W35C37 (P-6m2), (10-10) surface plane
functional: DFT (r2SCAN)
surface energy: 3.44 J m-2

Hg10GeTcSe4S8 (Pc), (010) surface plane
functional: r2SCAN+rVV10
remark: perhaps lowered by a distortion
surface energy: 0.31 J m-2

SrTaO3 (I4/mcm), (101) surface plane
functional: DFT (r2SCAN)
surface energy: 1.27 J m-2

SrCa2N2 (C2/m), (20-1) surface
functional: DFT (r2SCAN)
surface energy: 0.70 J m-2

Y5Ni10Al2 (Imm2), (110) surface plane, spin-unpolarized
functional: DFT (r2SCAN)
surface energy: 1.63 J m-2

Ni2TaSi (P63/mmc), (11-22) surface, no spin
functional: DFT (PBEsol)
surface energy: 2.88 J m-2

Mg3Cd3Zn2S8 (R3m), (20-25) surface
functional: r2SCAN+rVV10
surface energy: 0.81 J m-2

alpha-IrSn4, (10-11) surface plane
functional: DFT (r2SCAN)
surface energy: 0.68 J m-2

monoclinic BaCO3 (P2_1/m), (001) surface plane
functional: r2SCAN+rVV10
surface energy: 0.40 J m-2

Ba4P2S (I-42d), (211) surface plane
functional: DFT (r2SCAN)
remark: perhaps lowered by a distortion
surface energy: 0.56 J m-2

Li24CuZn7P4 (P3m1), (02-21) surface
functional: DFT (r2SCAN)
surface energy: 0.63 J m-2

Sc2GaTe (P6_3/mmc), (10-13) surface plane
functional: DFT (r2SCAN)
surface energy: 0.99 J m-2

ZnSnP2 (P-3m1), (0001) surface plane
functional: DFT (r2SCAN)
surface energy: 0.06 J m-2

Ni20Sn3B6 (Fm-3m), (311) surface plane, spin-unpolarized
functional: DFT (r2SCAN)
surface energy: 2.13 J m-2

Ac3SnS2 (Pmma), (100) surface plane
functional: DFT (r2SCAN)
surface energy: 0.53 J m-2

Re5PtB (Cmcm), (001) surface plane
functional: DFT (r2SCAN)
surface energy: 2.98 J m-2

La3Fe2Sb6 (P2_1/m), (101) surface plane
functional: DFT (r2SCAN)
surface energy: 0.76 J m-2

KLa4P3Te2 (R-3m), (0001) surface plane
functional: DFT (r2SCAN)
surface energy: 0.45 J m-2

Ta2Co2GaSb (I-42d), (100) surface plane, spin-unpolarized
functional: r2SCAN+rVV10
surface energy: 2.88 J m-2

SmPd2Pb (Fm-3m), (110) surface plane
functional: DFT (r2SCAN)
surface energy: 0.94 J m-2

Y4RhSe3 (Cmmm), (201) surface plane
functional: DFT (r2SCAN)
surface energy: 0.72 J m-2

SrScGe (I4/mmm), (001) surface plane
functional: DFT (r2SCAN)
surface energy: 0.40 J m-2

Ta3ZnN (Cmcm), (001) surface plane
functional: DFT (r2SCAN)
surface energy: 2.49 J m-2

(SF6)(F2) (P-1), (01-2) surface
functional: r2SCAN+rVV10
surface energy: 0.09 J m-2